First-principles data

Q: What does r²SCAN give for ordered W$_{0.25}$Mo$_{0.75}$S$_{2}$ (Imm2, no. 44) (+2.4% equibiaxial strain in (010))?
A: The m$_{e}$* is 0.60 m_0.

Q: What does RPBE give for Ni$_{4}$FeRu$_{3}$ (R-3m, no. 166)?
A: The mean atomic volume is 12.5 Å³/atom.

Q: What does MACE-MPA-0 (machine-learned potential) give for CuGaW$_{2}$O$_{8}$ (P2, no. 3) (-3% equibiaxial strain in (001))?
A: The mean atomic volume is 11.1 Å³/atom.

Q: What does PW91 give for epsilon-Ag$_{3}$Sn (Pmmn, no. 59)?
A: The density of electronic states g(E) within roughly 0.2 eV on either side of the Fermi level is 0.277 states/eV per atom.

Q: What does HSE06 give for ordered Sc$_{0.75}$In$_{0.25}$N (Pm-3m, no. 221) (at 10 GPa)?
A: The calculated bandgap is 1.19 eV.

Task: estimate the PBE result for RuCuAl$_{4}$ (P4/mmm, no. 123) (+0.75% equibiaxial strain in (110)).
Answer: mean atomic volume 17.2 Å³/atom

Q: What does PBEsol give for Sc$_{3}$Al$_{2}$InN$_{6}$ (C2/m, no. 12) (+3% equibiaxial strain in (001))?
A: The a-axis length is 10.11 Å, the lattice parameter b is 4.514 Å, the c is 6.169 Å, the density is 4.870 g/cc, the mean NN distance is 2.105 Å and the shortest N–neighbor distance in the first coordination shell is 2.015 Å.

Q: What does GFN1-xTB (tight binding) give for tungsten sulfoselenide (WSeS) (P-3m1, no. 164)?
A: The m$_{e}$* is 0.56 m_0.

Q: What does PET-OMat-S (machine-learned potential) give for ordered Mg$_{0.2}$Hg$_{0.2}$Zn$_{0.6}$S (R3m, no. 160)?
A: The mean atomic volume is 22.0 Å³/atom.

Q: What does AM05 give for ordered CdS$_{0.75}$Se$_{0.25}$ (Amm2, no. 38) (ε_[010] = +3%, uniaxial)?
A: The calculated direct gap E$_{g}$,dir is 0.966 eV.

Q: What does rev-vdW-DF2 give for MnVN$_{2}$Br$_{2}$ (P-6m2, no. 187) (+0.75% equibiaxial strain in (0001))?
A: The a-axis length is 3.340 Å, the c is 10.79 Å, the density is 4.680 g/cc, the mean NN distance is 2.130 Å, the shortest Br–neighbor distance in the first coordination shell is 2.610 Å and the distance from bromine to the furthest atom in its first coordination sphere is 2.610 Å.

Task: estimate the MACE-MPA-0 (machine-learned potential) result for MnFePd$_{2}$ (Pmmm, no. 47) (remark: not the ground state).
Answer: Voigt–Reuss–Hill shear modulus 63.79 GPa, Hill-averaged Young's modulus 168.1 GPa, Poisson's ratio ν$_{H}$ in the Hill approximation 0.317, polycrystalline longitudinal sound velocity 5.079 km s⁻¹, polycrystalline transverse sound velocity 2.627 km s⁻¹ and Debye temperature from elastic wave velocities 358.8 K

Q: What does PBEsol give for KAgTe (P4/nmm, no. 129)?
A: The heat of formation is -0.59 eV atom⁻¹.

Task: estimate the MACE-MPA-0 (machine-learned potential) result for Li$_{2}$PdO$_{2}$ (C2/c, no. 15).
Answer: heat of formation -1.19 eV atom⁻¹

Q: What does PBE+D3 give for InGaAl2N4 (P-42m) (+1% biaxial strain in the (001) plane, other dimensions held)?
A: The calculated bandgap is 1.89 eV.

Q: What does LDA give for B$_{2}$AsSb (P-4m2, no. 115) (+2% equibiaxial strain in (001))?
A: The lowest zone-centre optic mode frequency (negative when imaginary) is 155.8 cm^-1.

Q: What does PBE give for GaB$_{3}$SbAs$_{3}$ (Ima2, no. 46) (remark: doubtful: it includes the strain energy of another functional's geometry)?
A: The total energy with respect to the R3m-ordered phase is 9.447 meV atom⁻¹.

Q: What does PET-MAD-S 1.6 (machine-learned potential) give for YAl$_{2}$InN$_{4}$ (Cmmm, no. 65)?
A: The heat of formation is -0.86 eV atom⁻¹.

Q: What does HSE03 give for ordered InSe$_{0.25}$S$_{0.75}$ (Pm, no. 6) (strained +1.2% in shear between [001] and [010])?
A: The calculated direct gap E$_{g}$,dir is 1.990 eV.

Task: estimate the PBE result for ordered InGa$_{0.5}$Al$_{0.5}$Se$_{3}$ (R3, no. 146) (remark: doubtful: it includes the strain energy of another functional's geometry).
Answer: heat of formation -0.50 eV atom⁻¹

Q: What does SevenNet-0 (machine-learned potential) give for TiAl (P-6m2)?
A: The mean atomic volume is 16.7 Å³/atom.

Q: What does PBEsol give for Li$_{2}$ZrMoO$_{4}$ (P-6m2, no. 187) (+1.5% equibiaxial strain in (0001)) (remark: doubtful)?
A: The out-of-plane strain ε$_{⊥}$ for the (0001) orientation is -0.725 %.

Q: What does PBE give for NbWS2Se2 (P3m1)?
A: The density of electronic states g(E) within roughly 0.2 eV on either side of the Fermi level is 0.459 states/eV per atom.

Task: estimate the PBEsol result for WMoCuAl$_{5}$ (P4/mmm, no. 123) (strained +1.5% in shear between [110] and [001]).
Answer: density of electronic states g(E) within roughly 0.2 eV on either side of the Fermi level 0.118 states/eV per atom, strain energy 1.127 meV atom⁻¹ and τ 1.672 GPa